Simulation summary

In substituting for Zn in Mg5ZnO6 (space group R32) (1 in 4) was studied in r2SCAN+SOC, where its substitutional energy equals 2.2 eV.
Within SevenNet-0 (machine-learned potential), a substitutional sulfur impurity at the nitrogen site (site 2 of 2) in rhombohedral C1 Hf8 N4 (space group R-3m, #166) (on 1 of 8 sublattice sites) is found to have a substitutional energy of 1.8 eV.
Ga substituting for Sn in Zr6IrSn2 (space group P-62m) (1 in 6) was studied in r2SCAN+SOC (remark: doubtful: it includes the strain energy of another functional's geometry), where its substitutional energy equals 0.3 eV.
Within HSE06, a substitutional antimony impurity at the tellurium site in orthorhombic Cd3 Hg1 Se2 Te2 (space group Cmm2, #35) (on 1 of 8 sublattice sites) (remark: doubtful) is found to have a substitutional energy of 2.0 eV.
A substitutional lead impurity at the aluminum site in cubic Ag1 Al1 Cu1 Sc1 (space group F-43m, #216) (on 1 of 8 sublattice sites) was studied in LDA (remark: doubtful: it includes the strain energy of another functional's geometry), where its substitutional energy equals 0.8 eV.
Within WC, a substitutional gold impurity at the silver site in monoclinic Ag1 Mo7 (space group C2/m, #12) (on 1 of 4 sublattice sites) (remark: doubtful: it includes the strain energy of another functional's geometry) is found to have a substitutional energy of -0.6 eV.
Si substituting for B (site 2 of 4) in B3P2As (space group Pmm2) (1 in 12) was studied in PBEsol, where its substitutional energy equals 2.0 eV.
Within SevenNet-0 (machine-learned potential), a substitutional indium impurity at the germanium site (site 2 of 2) in orthorhombic Fe2 Ge3 Mn1 (space group Cmmm, #65) (on 1 of 18 sublattice sites) is found to have a substitutional energy of 0.6 eV.